Computed values

FePd$_{5}$ [P$\bar{6}$2m, #189] by r2SCAN -> rms vibrational amplitude of iron along a single axis at T = 0 K 0.047 Å, rms vibrational amplitude of palladium along a single axis at T = 0 K 0.036 Å
Mn3OF5 [C2/m] by r2SCAN+U -> rms vibrational amplitude of manganese along a single axis at T = 0 K 0.043 Å, rms vibrational amplitude of oxygen along a single axis at T = 0 K 0.060 Å, rms vibrational amplitude of fluorine along a single axis at T = 0 K 0.065 Å
CmHCl2 [R3m] by r2SCAN+rVV10 -> root-mean-square displacement of Cm along one axis at 0 K 0.031 Å, rms vibrational amplitude of hydrogen along a single axis at T = 0 K 0.128 Å, rms vibrational amplitude of chlorine along a single axis at T = 0 K 0.055 Å
KPb$_{2}$Br$_{5}$ [I4/mcm, #140] by r2SCAN+rVV10 -> rms vibrational amplitude of potassium along a single axis at T = 0 K 0.074 Å, rms vibrational amplitude of lead along a single axis at T = 0 K 0.043 Å, rms vibrational amplitude of bromine along a single axis at T = 0 K 0.053 Å
wurtz-stannite Cu$_{2}$FeSiS$_{4}$ by r2SCAN -> rms vibrational amplitude of copper along a single axis at T = 0 K 0.052 Å, rms vibrational amplitude of iron along a single axis at T = 0 K 0.049 Å, rms vibrational amplitude of silicon along a single axis at T = 0 K 0.048 Å, rms vibrational amplitude of sulfur along a single axis at T = 0 K 0.049 Å
Sr$_{4}$Mn$_{3}$O$_{10}$ [Cmce, #64] by r2SCAN+U -> rms vibrational amplitude of strontium along a single axis at T = 0 K 0.041 Å, rms vibrational amplitude of manganese along a single axis at T = 0 K 0.035 Å, rms vibrational amplitude of oxygen along a single axis at T = 0 K 0.059 Å
chalcopyrite AgAlSe2 [I-42d] by r2SCAN -> rms vibrational amplitude of silver along a single axis at T = 0 K 0.055 Å, rms vibrational amplitude of aluminum along a single axis at T = 0 K 0.053 Å, rms vibrational amplitude of selenium along a single axis at T = 0 K 0.045 Å
Mg2CdZnO4 [I-42m] by r2SCAN -> rms vibrational amplitude of magnesium along a single axis at T = 0 K 0.051 Å, rms vibrational amplitude of cadmium along a single axis at T = 0 K 0.040 Å, rms vibrational amplitude of zinc along a single axis at T = 0 K 0.043 Å, rms vibrational amplitude of oxygen along a single axis at T = 0 K 0.055 Å